compound, space group, system, functional, result
manganese iridium germanide (MnIrGe2), "Pmmn, No. 59", -, r2SCAN + SOC, m_orb(Mn) for M ∥ b 0.035 μB; m_orb(Ir) for M ∥ b 0.014 μB; orbital moment of Mn for a-axis magnetisation 0.031 μB
sodium chromium chloride (Na5CrCl8), "Cmmm, No. 65", -, r2SCAN + SOC, MCA constant 0.0001 MJ/m³; magnetic anisotropy energy (MAE) 0.0003 meV per magnetic atom
Au, R-3m, -, r²SCAN, lowest bulk plasmon energy 21.88 eV; hyperbolic bandwidth 0.00 eV
Na2P2S6, "P21/m, No. 11", n-type carriers, r2SCAN + SOC, maximum PF/τ at 600 K 14 ×10¹⁰ W/(m K² s); maximum PF/τ at 900 K 15 ×10¹⁰ W/(m K² s)
vanadium molybdenum oxide (V2MoO8), "C2/m, No. 12", -, HSE06 + SOC, "Seebeck coefficient S (undoped, DOS scattering, 600 K) -708 uV/K; Seebeck coefficient S (undoped, DOS scattering, 900 K) -471 uV/K"
I41md TaP(001) on Pmc21 ScAlN2(010) [wurtzite (10-10)], -, -, r2SCAN+rVV10, minimum distance across the interface d_min 2.66 Å; interfacial dipole shift 1.61 eV
Co2PtTe6, P-31m, -, r2SCAN+rVV10, principal component of the electric field gradient at the platinum site 5.18 ×10²¹ V/m²; platinum electric field gradient (EFG) asymmetry parameter 0.00
PdSO3, "P21/m, No. 11", at 600 K, r2SCAN+rVV10, phonon frequency below which 90% of the heat is carried for a grain size of 100 nm 187 cm-1